Simulation summary

Crystal; Symmetry; System; Functional; Remark; Result
the reaction Ni(dmap)2* → Ni(CH3N(CH3)CH2C(CH3)O)(dmap)* + H* on Al/Ni-terminated NiAl(110) precovered with 1.2 dmap per nm²; -; 1.64 nm² cell, dmap: 1-dimethylamino-2-propoxide; rev-vdW-DF2; "this method missed its lab check on clean surfaces' barriers; the layer has a lower arrangement that the search missed; the search may have missed a lower arrangement of the layer; the clean surface was searched harder than the layer"; energy of the transition state less that on the clean surface, both relative to the gas 0.54 eV
amorphous InGaZnO_x (In/Ga/Zn molar ratio 4/1/1); -; "In atom (bonded to 6 O; 3.32 Å from the defect) at interstitial H (charge -1; as H on metal; nearest metals In at 1.8 Å, Zn at 2.0 Å, In at 2.6 Å, Ga at 3.0 Å and Ga at 3.2 Å)"; HSE06 on r2SCAN geometries; "such values missed their lab check, which had only other elements; a learned potential made the glass; usually not the lowest form at this charge"; quadrupole coupling C_Q of ¹¹⁵In -111 MHz
HfO2; Pca21; La on Hf's site next to a vacancy of O, charge 0, spin 1/2, on the O site with 3 Hf at a mean 2.10 Å, about C1 symmetry, nucleus: Hf with 6 O at 2.03 to 2.21 Å, 3.57 Å from the atom with the most spin; HSE06; the electron may be partly the host's own; "net spin on the atom (in its Voronoi cell) 0.168 electrons; net s spin on the atom (in its PAW sphere) 0.002 electrons; net p spin on the atom (in its PAW sphere) 0.006 electrons; net d spin on the atom (in its PAW sphere) 0.066 electrons"
VSi2; P6222; F trapped at a vacancy of V, F next to 3 Si; r2SCAN; rough, from a coarse k-mesh; relaxation volume 4.6 Å³
PZO (PbZrO3); Pbam, orthorhombic; Y_Pb center, on the 4h site with 8 O neighbours at a mean 2.73 Å; HSE06; "the host's gap is unsure; the carriers may be the host's own; this method missed its lab check"; transition level below conduction band (+1/-1) 0.33 eV
wurtzite GaN; P63mc; Pt on Ga's site, charge +2, spin 1/2, about Cs symmetry, nucleus: N with 3 Ga at 1.97 to 2.02 Å and 1 Pt at 1.98 Å, 1.98 Å from the atom with the most spin, mean of 2 alike; PBEsol on HSE06 geometries; -; "isotropic ¹⁴N hyperfine coupling a 13.4 MHz; axial ¹⁴N hyperfine coupling b (A∥ = a + 2b) 8.66 MHz; quadrupole coupling eQVzz/h of ¹⁴N 1.83 MHz; net spin on the atom (in its Voronoi cell) 0.170 electrons"
silver (111) surface, bare before adsorption, with 10.4 × 10¹⁴ F atoms/cm² adsorbed; -; reaction F(g) → F(surface), 0.86 nm² cell; r2SCAN+rVV10; "this method missed its lab check; a rebuilt layer, which a real surface needn't reach"; mean reaction energy (from zero up to this coverage) -3.48 eV
3C-silicon carbide; F-43m, cubic; Re_Si center, charge +1, 2 unpaired electrons; r2SCAN; -; "distance from Re to C (the 4 nearest C) 1.99 Å; stretching force constant between Re and C (the 4 nearest C) 14.8 eV/Å²"
SiH3CH3 on EtCp-covered Co/Si-terminated CoSi(100) (1.9 EtCp per nm²); -; 1.56 nm² cell; RPBE//rev-vdW-DF2; "the same calculation in rev-vdW-DF2 missed its lab check on clean surfaces; it may split as it lands; the clean surface's cell may differ in width"; change in adsorption energy from the clean surface (positive if weaker) 0.27 eV
O transfer to the surface (MoOCl4* → MoCl4* + O*) on the Si-terminated (112) slab of tetragonal MoSi2 with a preadsorbed I layer of 5.6 atoms nm⁻²; -; 1.24 nm² cell; harmonic transition-state theory on optB88-vdW//rev-vdW-DF2; "the same calculation in rev-vdW-DF2 missed its lab check on clean surfaces' barriers; the surface itself rearranges; the layer rearranges into a higher form than its reference, and a lower one may exist; the barrier may be too high, as the path starts above the reactants' lowest state; the search may have missed a lower arrangement of the layer; may be too fast, as any rise to the separated fragments isn't counted"; "log10 of the forward rate constant in s⁻¹ (200 °C) -5.2; log10 of the forward rate constant in s⁻¹ (300 °C) -2.1; log10 of the forward rate constant in s⁻¹ (400 °C) 0.0"
a-GaZnO (Ga:Zn = 1:5); -; "O atom (bonded to 1 Ga and 3 Zn; 3.31 Å from the defect) at an O vacancy (charge +2; the missing O was bonded to 4 Zn; nearest metals Zn at 2.1 Å, Zn at 2.4 Å, Zn at 2.5 Å, Zn at 2.5 Å and Zn at 3.0 Å)"; HSE06 on r2SCAN geometries; "such values missed their lab check; a learned potential made the glass; the sign means little, as η is near 1"; quadrupole coupling C_Q of ¹⁷O 2.45 MHz
amorphous In-Ga-Zn oxide (In:Ga:Zn = 3:1:2); -; "O atom (bonded to 1 In and 2 Ga; 2.90 Å from the defect) at an O vacancy (charge 0; the missing O was bonded to 2 In, 1 Ga and 1 Zn; nearest metals In at 1.7 Å, Ga at 1.8 Å, In at 2.7 Å, Zn at 2.7 Å and Ga at 3.6 Å)"; r2SCAN; "not checked against measurements; a learned potential made the glass; with the core hole its sign may differ"; "initial-state O 1s binding-energy shift (relative to its element's mean in the defect-free film) 0.01 eV; initial-state O 1s binding-energy shift (relative to the same atom without the defect) -0.10 eV"
a-GaZnO (Ga:Zn = 1:2); -; "Ga atom (bonded to 4 O; 3.73 Å from the defect) at an O vacancy holding two H (charge +2; as one H on metal and a hydroxyl; the missing O was bonded to 1 Ga and 3 Zn; nearest metals Zn at 1.7 Å, Zn at 2.0 Å, Zn at 2.9 Å, Ga at 3.0 Å and Zn at 3.1 Å)"; r2SCAN; "not checked against measurements; a learned potential made the glass; includes a lasting rearrangement of the glass; without the cell's charged background, about 0.2 eV higher per unit of positive charge; with the core hole its sign may differ"; "initial-state Ga 1s binding-energy shift (relative to its element's mean in the defect-free film) -0.38 eV; initial-state Ga 1s binding-energy shift (relative to the same atom without the defect) -0.07 eV"
single oxygen vacancy near the interface between (100)-oriented orthorhombic HfO2 and the amorphous SiO2 beneath it; -; 4.5 Å into the orthorhombic HfO2 from interface 2, at a site bonded to 3 Hf; HSE06; "one site in one model; shallow levels aren't counted"; "stable charge with the Fermi level at the VBM of orthorhombic HfO2 2 e; stable charge with the Fermi level at the CBM of orthorhombic HfO2 -2 e"
amorphous In-Ga-Zn oxide (In:Ga:Zn = 3:1:1); -; "O atom (bonded to 2 In and 2 Zn; to 2 In and 1 Zn without the defect; 2.63 Å from the defect) at an O vacancy holding one H (charge -1; as H on metal; the missing O was bonded to 2 In and 2 Zn; nearest metals Zn at 1.7 Å, In at 2.2 Å, Zn at 2.3 Å, In at 2.6 Å and Zn at 3.7 Å)"; r2SCAN; "not checked against measurements; a learned potential made the glass; it may ionize in a larger cell; metals trap two of the electrons, and in HSE06 such forms are almost never as stable as charge +1; without the cell's charged background, about 0.2 eV higher per unit of positive charge; with the core hole its sign may differ"; "initial-state O 1s binding-energy shift (relative to its element's mean in the defect-free film) 0.01 eV; initial-state O 1s binding-energy shift (relative to the same atom without the defect) 0.20 eV"
rhombohedral LaAlO3; R-3c; interstitial C; DD-RSH-CAM; "r2SCAN misplaces the host's 4f levels; a lower state may be missing; the host's gap may be too wide; this method missed its lab check"; "transition level above valence band (+4/+2) 3.50 eV; transition level below conduction band (+4/+2) 2.92 eV; transition level above valence band (+2/0) 3.89 eV; transition level below conduction band (+2/0) 2.53 eV; transition level above valence band (0/-1) 4.49 eV; transition level below conduction band (0/-1) 1.93 eV"